Calculated properties

CdSeO<sub>3</sub> (cadmium selenite) (Pnma, no. 62), +1.12% [010]/[100] shear strain by GLLB-SC => calculated energy band gap 5.27 eV
BaZnF<sub>4</sub> (barium zinc fluoride) (Cmc2<sub>1</sub>, no. 36) by r2SCAN+rVV10 => ΔH<sub>f</sub> -3.45 eV per atom